The initial uptake of RuO4 after the inhibitor bis(dimethylamino)dimethylsilane (100 Pa; a layer with a one-molecule gap in each cell wherever it stays) on clean TiN(100) versus NH$_{2}$/NH-terminated amorphous Si$_{3}$N$_{4}$ (4.3 and 4.3 nm⁻², respectively) (precursor gas at 10 Pa) was studied in transition-state theory on optB88-vdW//r²SCAN+rVV10 (no better than guessing on published processes) (remark: r2SCAN+rVV10 missed its lab check on sticking probabilities; first steps on ideal surfaces, not a film's selectivity; one patch of a glass that a learned potential made; the limits are for a further step that takes 1 s or no time; the slab has a lower form; this approach missed its lab check on selectivity; uptake on TiN(100) is rough), where its lower bound of log10 of the TiN(100)-to-Si$_{3}$N$_{4}$ uptake-rate ratio at 350 °C equals 6.7 and its upper limit of log10 of the uptake rate on TiN(100) over that on Si$_{3}$N$_{4}$ at 350 °C equals 8.4.